Computed values

Compound; Symmetry; Case; Theory; Remark; Result
a-SiO2 (4.1 OH/nm²); -; "reaction [C6H4N3]* + Mo(CO)6 → [C6H4N3]Mo(CO)5* + CO at a full inhibitor layer of benzotriazole (bound by benzotriazole + OH* → C6H4N3* + H2O; 2.1 per nm²), less one molecule per cell,, 1.45 nm² supercell"; HSE06-D3(BJ)//r²SCAN+rVV10; "not checked against measurements; one patch of a glass that a learned potential made; the reference layer relaxed to a lower form; the slab has a lower form"; "ΔE_rxn (separated reactants → adsorbed products) 0.17 eV; reaction energy including product desorption, relative to the separated reactants 0.38 eV"
InGaZnO4; P2/m; vacancy of In, with its cations ordered, on the In site with 6 O neighbours at a mean 2.19 Å, net spin 1 μB at charge 0 and 2 μB at charge -1, in a metastable form at charge 0; HSE; "may be a broken-symmetry spin state; one charge is never the lowest (negative U)"; "(0/-1) charge transition level above the VBM 0.61 eV; (0/-1) charge transition level below the CBM 2.41 eV"